DFT results

Within optB88-vdW, Ca₂PtAu(110) surface (P4/mmm, tetragonal) (7.4 Å thin film) is found to have an E_vac − EF of 3.42 eV.
Within DFT (r2SCAN), TaNbPd₄ (Cmmm, orthorhombic) is found to have a DOS near EF (about ±0.4 eV) of 0.536 states/eV per atom, a Voigt–Reuss–Hill shear modulus of 57.05 GPa, an E_VRH of 157.3 GPa, a formation energy referenced to the I4/mmm phases of TaPd₂ and NbPd₂ of -0.094 meV atom⁻¹, a Poisson's ratio (Voigt–Reuss–Hill average) of 0.379 and a longitudinal wave velocity of the polycrystalline aggregate of 4.894 km s⁻¹.
A Heᵢ× center in PuRhGa (P31m, trigonal) (27 atoms per supercell) was studied in DFT (PBEsol) (remark: not the ground state), where its maximum atomic displacement in the host lattice equals 0.327 Å.
A Cu_{Pt} center in LaPt₄Zn (F4̄3m, cubic) (1 in every 16 substituted) was studied in DFT (r2SCAN), where its substitution energy E_sub equals 0.47 eV.
RbKBrI(110) surface (P4/mmm, tetragonal) (6.9 Å thin film) was studied in DFT (r2SCAN), where its nearest-neighbor distance averaged over all atoms equals 3.446 Å, its film thickness t from the outermost nuclear positions equals 3.719 Å and its shortest interatomic distance d_min equals 3.387 Å.
Within DFT (PBEsol), CsScGeBr₆ (P312, trigonal) is found to have a cell volume per atom of 38.0 Å3/atom.
LaPtInGa₂(100) surface (P4/nmm, tetragonal) (4.4 Å thin film) was studied in HISS+SOC (remark: doubtful: it includes the strain energy of another functional's geometry), where its γ_surf equals 1.13 J/m².
Within hybrid DFT (HSE06), a Mn_{Co} center (6-fold site) in inverse spinel nickel cobalt oxide (Imma, orthorhombic) (1 in every 8 substituted) (remark: doubtful: the run may have ended in a false, metastable or unconverged electronic or spin state) is found to have a DOS near EF (about ±0.4 eV) of 0.103 states/eV per atom and a spin polarisation in the vicinity of the Fermi level of 99.96 %.